DFT results

crystal; method; remark; result
bilayer Bi3Te4; r²SCAN+rVV10; this method failed a lab check: work of separation; work of adhesion 0.339 J m-2
cubic LaPd3 (100)/tetragonal LaOBr (001) interface; r²SCAN+rVV10; this method failed a lab check: work of separation; interfacial work of separation 0.654 J m-2
InSe (0001) (P63/mmc)/orthorhombic CsO (011) interface; r²SCAN+rVV10; -; "interfacial work of separation 0.274 J m-2; shortest nearest-neighbor distance across the interface 3.61 Å; dipole potential step across the interface 2.45 eV"
P21 Te2O5(100) on R-3c Al2O3(01-12), fit 4; r²SCAN+rVV10; -; "interfacial work of separation 1.60 J m-2; shortest nearest-neighbor distance across the interface 1.78 Å; dipole potential step across the interface 1.77 eV"